DFT results

Compound  Case  Functional  Remark  Result
O vacancy holding one H in amorphous In-Zn oxide (In:Zn = 2:1)  11 sampled electron trap sites, EF at the CBM  HSE06 (relaxed in HSE06)  a learned potential made the glass; not checked against measurements  percentage of sites whose stable charge state is +1 100 %
H interstitial in an amorphous In-Zn mixed oxide (In:Zn = 1:5 by moles of metal)  24 sampled electron trap sites, EF at the CBM  HISS  a learned potential made the glass  percentage of sites whose stable charge state is +1 100 %
V_OH defect (one H inside an O vacancy) in a-In-Ga-Zn-O with In:Ga:Zn = 1:2:1  24 sampled electron trap sites, EF at the CBM  DD-PBE0  a learned potential made the glass; not checked against measurements  percentage of sites whose stable charge state is +1 71 %; percentage of sites whose stable charge state is -1 29 %
amorphous indium gallium zinc oxide (In:Ga:Zn = 3:2:1 in atomic ratio) with interstitial hydrogen  32 sampled electron trap sites, EF at the CBM  HSE06 hybrid DFT  a learned potential made the glass  percentage of sites whose stable charge state is +1 100 %
an O vacancy holding one H in amorphous In-Ga-Zn oxide (In:Ga:Zn = 2:3:1)  23 sampled sites that can trap electrons, Fermi level at the conduction band minimum  HSE06 (relaxed in HSE06)  a learned potential made the glass; not checked against measurements  percentage of sites whose stable charge state is +1 100 %
V_OH defect (one H inside an O vacancy) in a-In-Ga-Zn-O with In:Ga:Zn = 5:1:6  18 sampled electron trap sites, EF at the CBM  HSE06 (relaxed in HSE06)  a learned potential made the glass; not checked against measurements  percentage of sites whose stable charge state is +1 100 %
hydrogen interstitial (H_i) in low-density amorphous InGaZnO₄, density 5.53 g/cc  32 sampled electron trap sites, EF at the CBM  HISS  a learned potential made the glass  percentage of sites whose stable charge state is +1 88 %; percentage of sites whose stable charge state is -1 12 %
amorphous indium gallium zinc oxide (In:Ga:Zn = 1:3:6 in atomic ratio) with interstitial hydrogen  31 sampled electron trap sites, EF at the CBM  HSE06 (relaxed in HSE06)  a learned potential made the glass  percentage of sites whose stable charge state is +1 97 %; percentage of sites whose stable charge state is -1 3 %
H interstitial in an amorphous In-Ga mixed oxide (In:Ga = 1:1 by moles of metal)  30 sampled electron trap sites, EF at the CBM  HSE06 (relaxed in HSE06)  a learned potential made the glass  percentage of sites whose stable charge state is +1 100 %
H interstitial in an amorphous In-Zn mixed oxide (In:Zn = 5:1 by moles of metal)  25 sampled electron trap sites, EF at the CBM  HSE06 (relaxed in HSE06)  a learned potential made the glass  percentage of sites whose stable charge state is +1 100 %
amorphous indium gallium zinc oxide (In:Ga:Zn = 2:1:1 in atomic ratio) with interstitial hydrogen  32 sampled electron trap sites, EF at the CBM  DD-PBE0  a learned potential made the glass  percentage of sites whose stable charge state is +1 91 %; percentage of sites whose stable charge state is -1 9 %
amorphous indium gallium zinc oxide (In:Ga:Zn = 2:2:1 in atomic ratio) with interstitial hydrogen  29 sampled electron trap sites, EF at the CBM  HSE06 (relaxed in HSE06)  a learned potential made the glass  percentage of sites whose stable charge state is +1 97 %; percentage of sites whose stable charge state is -1 3 %
amorphous In₂O₃ containing an H_i defect  28 sampled electron trap sites, EF at the CBM  r2SCAN meta-GGA  a learned potential made the glass  percentage of sites whose stable charge state is +1 100 %
V_OH defect (one H inside an O vacancy) in a-In-Ga-Zn-O with In:Ga:Zn = 2:1:3  19 sampled electron trap sites, EF at the CBM  HSE06 hybrid DFT  a learned potential made the glass; not checked against measurements  percentage of sites whose stable charge state is +1 100 %
V_OH defect (one H inside an O vacancy) in a-In-Sn-Zn-O with In:Sn:Zn = 3:1:2  11 sampled electron trap sites, EF at the CBM  HISS  a learned potential made the glass; not checked against measurements  percentage of sites whose stable charge state is +1 100 %